DFT results

Formula & Space group & Case & Method & Work function [eV] \\
\hline
(103) SrRh$_{2}$Sb$_{2}$ surface & P4/nmm & - & r2SCAN+rVV10 & 3.94 \\
(310) Fe$_{3}$Co$_{7}$ surface & C2/m & - & r2SCAN & 4.46 \\
(103) Ag$_{4}$Zn$_{3}$ surface & I4/mmm & - & r2SCAN & 4.28 \\
Li2PdIn & F-43m & (210) surface & r2SCAN+rVV10 & 3.52 \\
(10$\bar{1}$2) Zr$_{9}$Mo$_{4}$Co surface & P6$_{3}$/mmc & no spin & r2SCAN & 3.67 \\
(001) TaNb$_{4}$C$_{4}$ surface & I4/m & - & r2SCAN+rVV10 & 3.81 \\
(103) Mo$_{3}$Si$_{4}$ surface & I4/mmm & - & r2SCAN & 4.90 \\
(31$\bar{1}$) Zr$_{2}$Nb$_{2}$C$_{3}$ surface & C2/m & - & r2SCAN+rVV10 & 3.85 \\